Computed values

Compound, Space group, Theory, Result
CSi3Sn2, "Imm2, No. 44", hybrid DFT (HSE06), volume 20 Å³/atom
BrMgPSe2, "C2/m, No. 12", hybrid DFT (HSE06), theoretical band gap 1.3 eV